formula	system	functional	remark	E_TS relative to the gas-phase reactant [eV]
SiH3Cl* → SiH2Cl* + H* step on Si-terminated NbSi2(10-12) at a CH3 precoverage of 7.8 nm⁻²	slab area 1.53 × 10⁻¹⁴ cm² per cell	optB88-vdW//rev-vdW-DF2	the same calculation in rev-vdW-DF2 missed its lab check on clean surfaces' barriers; the surface itself rearranges; the layer rearranges into a higher form than its reference, and a lower one may exist; may include a further rebuilding of the surface; any barrier to entering the layer is left out	-0.10